Computed values

r²SCAN predicts that Co<sub>2</sub>HfSiGe (I4mm) (3/3 superlattice) has an average DOS within approximately ±0.4 eV of the Fermi level of 0.535 states/eV per atom.
MACE-MPA-0 (machine-learned potential) gives Nb<sub>4</sub>Co<sub>6</sub>SiGe (P-6m2) (2/2 superlattice) a bulk modulus B of 227 GPa.